With PBEsol on HSE06 geometries, we obtain for a defect pair of a C vacancy and P incorporated on the Si sublattice in 4H-SiC (4H polytype, charge 0, spin 1/2, on the quasi-cubic site of C and the quasi-cubic site of Si, about Cs symmetry, nucleus: C with 4 Si at 1.88 to 1.91 Å, 4.76 Å from the atom with the most spin, mean of 2 alike) an isotropic HFCC for ¹³C of 32.2 MHz, an anisotropic ¹³C HFC A_aniso (A∥ = A_iso + 2A_aniso) of 4.08 MHz and a net unpaired spin inside the atomic Voronoi polyhedron of 0.045 electrons.